DFT results

Formula	Case	Functional	Remark	Transition-state energy (relative to the separated reactants) [eV]	Activation barrier (from the adsorbed state) [eV]	Shift of the transition-state energy by the inhibitor (inhibited less uninhibited surface, each at its best site) [eV]	Reaction energy (from the separated reactants to the adsorbed products) [eV]	Reaction energy (from the separated reactants to the separated products) [eV]
methylated amorphous SiO2 (a model of SiOCH), with 2.8 Si-CH3 and 1.4 OH per nm²	reaction O-H* + RuCp2 → O-Ru(C5H5)* + CpH (RuCp2 = bis(cyclopentadienyl)ruthenium) at a full inhibitor layer of (dimethylamino)trimethylsilane (bound by SiMe3(NMe2) + H* → SiC3H9* + C2H7N; 0.7 per nm²), 1.45 nm² cell	HSE06-D3(BJ)//r²SCAN+rVV10	not checked against measurements; one patch of a glass that a learned potential made; the slab may have a lower form	2.06	2.77	0.60	1.27	2.60